Computed values

amorphous Ga-Zn oxide (Ga:Zn = 5:1), O atom (bonded to 4 Ga; to 3 Ga without the defect; 3.25 Å from the defect) at interstitial H (charge -1; as a hydroxyl; nearest metals Ga at 2.3 Å, Ga at 2.5 Å, Ga at 2.6 Å, Zn at 2.7 Å and Ga at 2.9 Å) by LAK on r2SCAN geometries (remark: such values missed their lab check; a learned potential made the glass; metals trap two of the electrons; the sign means little, as η is near 1) → electric quadrupole coupling constant C_Q of the O-17 nucleus -3.39 MHz
amorphous In-Ga-Zn oxide (In:Ga:Zn = 2:3:1), O atom (bonded to 3 In and 1 Zn; 3.00 Å from the defect) at interstitial H (charge +1; as a hydroxyl; nearest metals Ga at 2.6 Å, Zn at 2.6 Å, In at 2.7 Å, In at 2.7 Å and In at 2.7 Å) by LAK on r2SCAN geometries (remark: such values missed their lab check; a learned potential made the glass; the structure isn't a minimum in HSE06; includes a lasting rearrangement of the glass) → electric quadrupole coupling constant C_Q of the O-17 nucleus -1.88 MHz
amorphous In-Ga oxide (In:Ga = 2:1), O atom (bonded to 2 In and 1 Ga at 1.85 to 2.28 Å), defect-free, quenched sample 5 by LAK on r2SCAN geometries (remark: such values missed their lab check; a learned potential made the glass) → electric quadrupole coupling constant C_Q of the O-17 nucleus 4.65 MHz
amorphous ternary oxide containing indium and gallium in a mole ratio of 1 to 2, O atom (bonded to 1 In and 2 Ga; 3.01 Å from the defect) at an O vacancy (charge +2; the missing O was bonded to 1 In and 2 Ga; nearest metals Ga at 2.1 Å, Ga at 2.2 Å, In at 2.9 Å, In at 3.3 Å and Ga at 3.4 Å) by DFT-r2SCAN (remark: such values missed their lab check; a learned potential made the glass) → electric quadrupole coupling constant C_Q of the O-17 nucleus 4.76 MHz, EFG asymmetry parameter η 0.28